hexagonal C$_{2}$CrMg$_{2}$N$_{2}$Zr [P6$_{3}$/mmc, hexagonal] was studied in r2SCAN, where its V/N equals 11 Å3/atom.